| compound | space group | functional | result |
|---|---|---|---|
| SrGa2P2 | R-3m, rhombohedral | DFT-PBE | mass per unit volume 4.19 g cm⁻³; formation energy with respect to competing phases 9 meV/atom; cohesive energy per atom 3.44 eV per atom |
| Mg4HfAl3B4 | P3m1, trigonal | DFT-r2SCAN | mass per unit volume 3.77 g cm⁻³; cohesive energy per atom 4.31 eV per atom; density of states at the Fermi level 0.265 per eV per atom |